rutile TiO2/GeO2 (100) superlattice, 2 and 1 cation planes in turn, stress-free, space group Pnnm, the ideal rutile cell's axes, single domain at 0 K and fixed strain
functional: GGA-PBEsol
remark: the same calculation in r2SCAN+rVV10 missed its lab check; undoped rutile TiO2 comes out much too soft
Tr(ε_static)/3: 92.4
static dielectric constant perpendicular to the layers: 40.0
static dielectric tensor component εaa: 40.0
static dielectric constant along b: 41.0
c-axis static dielectric constant: 196

the gas-phase reaction RuO4 + Si(OH)(OSiH3)3 → RuO3(OSi(OSiH3)3)(OH), second reactant: a molecular model of a lone silanol; surface modeled: silica
functional: transition-state theory with Eckart tunneling on ωB97M-V//ωB97X-D3(BJ)
remark: not checked against measurements
log10 per-collision reaction probability (HPL, 100 °C): -21.8
log10 per-collision reaction probability (HPL, 200 °C): -18.5
log10 per-collision reaction probability (HPL, 300 °C): -16.3
log10 per-collision reaction probability (HPL, 400 °C): -14.8

aqueous cleavage of the Al-O bond of [Al(OH)3-OSi(OH)3]⁻ (a cluster model of a silicate of Al) by H2O2 (keeping its O-O bond), 3 additional explicit waters, etchant concentration 1 mol/L, via initial coordination of the entering group to the metal
functional: r2SCAN-D4/SMD//B3LYP-D4
remark: this method missed its lab check; the metal has fewer neighbors than in many solids, so may react far more easily than its film; the metal may hold too few waters; ωB97M-V's barriers on metals are below measured ones; forms with a further bridge, which can be much lower, were left out
largest free energy barrier at 25 °C measured from the reactants or any preceding minimum: 57.9 kJ/mol
log10 of the pseudo-first-order Eyring rate constant per bond in s⁻¹ at 25 °C and 1 mol/L etchant: 2.6

gaseous RuCp2, name: bis(cyclopentadienyl)ruthenium
functional: ωB97X-D3(BJ)
zero-point energy correction: 4.667 eV

amorphous In-Ga oxide (In:Ga = 3:1), hydroxyl's O at an O vacancy holding two H (charge +2)
functional: LAK on r2SCAN geometries
remark: such values missed their lab check; a learned potential made the glass; some sites include a lasting rearrangement of the glass
average absolute ¹⁷O quadrupole coupling constant C_Q for 4 sites: 5.50 MHz
minimum absolute nuclear quadrupole coupling constant C_Q of oxygen-17 among 4 sites: 4.76 MHz
highest absolute value of C_Q(¹⁷O) across 4 sites: 6.54 MHz
standard deviation (1σ) of the magnitude of the ¹⁷O quadrupolar coupling constant C_Q over 4 sites: 0.77 MHz

amorphous SiO2 with 4.1 OH per nm², reaction O-H* + Hf(OiPr)4 → O-Hf(OiPr)3* + iPrOH (Hf(OiPr)4 = tetraisopropoxohafnium) at a full inhibitor layer of acetic acid (bound by AcOH + OH* → C2H3O2* + H2O; 3.4 per nm²), less one molecule per cell,, 1.45 nm² cell
functional: r2SCAN+rVV10
remark: not checked against measurements; one patch of a glass that a learned potential made; the slab has a lower form
adsorbed-product state energy with respect to the isolated reactants: -1.80 eV

Al-terminated Al3Ta(110) surface with one Al atom at 1.1 Å depth replaced by Zn
functional: rev-vdW-DF2
Zn height above the topmost atoms of the clean surface: -0.98 angstrom
off-site displacement of Zn: 0.07 angstrom
nearest-neighbor Zn–Al distance: 2.68 angstrom
nearest-neighbor Zn–Ta distance: 2.76 angstrom
net charge on zinc (Bader partitioning): -0.49 e
greatest distance moved by a host atom: 0.03 angstrom

clean Ru(0001), HfI4 adsorbed on a full inhibitor layer of acetic acid (bound by AcOH → C2H3O2* + ½ H2; 7.6 per nm²), less one molecule per cell,, at a gas pressure of 10 Pa, in a 1.57 nm² simulation cell
functional: transition-state theory on optB88-vdW//r2SCAN+rVV10
remark: not checked against measurements; with estimated vibrations
log10(θ) at adsorption-desorption equilibrium for the intact molecule, 250 °C, reactions ignored: -9.2

isolated Sc⁰–Xe⁰ atom pair, energy: CM frame, scattering: classical, potential: repulsive part, state: lowest found
functional: scalar-relativistic ωB97M-V
remark: not checked against measurements
momentum-transfer cross section at 100 eV: 5.16 Å²
momentum-transfer cross section at 300 eV: 3.02 Å²
momentum-transfer cross section at 1000 eV: 1.49 Å²
momentum-transfer cross section at 3000 eV: 0.749 Å²

H2S adsorbed on bare Au(111), coverage 0.86 per nm², intact
functional: r2SCAN+rVV10
remark: this method missed its lab check; the real surface's reconstruction is left out
Ead (negative values indicate attraction to the surface): -0.52 eV

O3 on the bare (010) surface of orthorhombic NiSi (Pnma, b the shortest lattice parameter), coverage 0.89 × 10¹⁴ cm⁻², molecular state
functional: r2SCAN+rVV10
remark: the thin slab distorts; the surface is metastable, as it has a lower form; at best metastable, as a reacted form is lower in r2SCAN+rVV10
distortion energy of the surface on adsorption: 0.15 eV
energy cost of distorting the adsorbate from its free geometry to its adsorbed geometry: 1.56 eV
interaction energy between the distorted adsorbate and distorted surface: -6.95 eV
dispersion component of the adsorption energy from the nonlocal correlation functional: -0.21 eV
adsorption-induced change in zero-point energy: 0.03 eV
highest harmonic wavenumber of the adsorbate: 823 cm-1

GaN in the wurtzite structure, (0001) film, +2% biaxial strain, single-domain
functional: r²SCAN
remark: not checked against measurements
piezoelectric stress coefficient e33: 0.96 C/m²
piezoelectric stress coefficient e31: -0.21 C/m²
piezoelectric stress coefficient e15: -0.18 C/m²
e31,eff of a substrate-clamped thin film: -0.44 C/m²

Ir(111), with a quarter layer of O in fcc hollows (2×2), surface Ir atom (bonded to H and 9 Ir; 1.2 Å below the adsorbate-free surface's top heavy atom) beside intact adsorbed SiH(NMe2)3, coverage 0.98 per nm²
functional: PBEsol ΔSCF on r2SCAN+rVV10 geometries
remark: its lab check passed, but had no case like this; at best metastable, as a reacted form is lower
BE(Ir 4f7/2) relative to the Fermi edge with single-line experimental calibration: 60.40 eV
ΔBE(Ir 4f7/2) vs. the substrate peak: -0.41 eV

amorphous Ga2O3, Ga atom (bonded to 4 O; 3.50 Å from the defect) at an O vacancy (charge +2; the missing O was bonded to 3 Ga; nearest metals Ga at 2.3 Å, Ga at 2.4 Å, Ga at 2.7 Å, Ga at 3.0 Å and Ga at 3.3 Å)
functional: r²SCAN
remark: not checked against measurements; a learned potential made the glass; without the cell's charged background, about 0.2 eV higher per unit of positive charge; with the core hole its sign may differ
initial-state chemical shift of the Ga 1s binding energy from its mean in the defect-free film: 0.37 eV
Ga 1s BE shift (initial state only, same atom, defective minus pristine): 0.01 eV

transformation of NH3 plus Si(OH)2(GeH3)2 into Si(OH)2(NH2)(GeH3) plus GeH4 under aqueous conditions, purely implicit solvation in pure water, undissociated molecules at 1 M
functional: r2SCAN-D4/SMD//B3LYP-D4
remark: checked against only a few measurements
ΔG at 25 °C: -61.6 kJ/mol

diamond cubic Si [Fd-3m], As on Si's site next to interstitial F, in its lowest form at each charge
functional: DD-r2SCAN
lowest principal elastic dipole moment at charge 0 (positive sign: defect expands the lattice): 5.6 eV
intermediate eigenvalue of the elastic dipole tensor in charge state 0 (positive for lattice expansion): 6.2 eV
largest principal value of the elastic dipole tensor in charge state 0 (positive for lattice expansion): 6.2 eV